Calculated properties

DFT (PBEsol) predicts that a (100)-oriented MgZn4S5 surface in I-4, tetragonal (12.8 Å thick) has a computed direct band gap of 1.637 eV.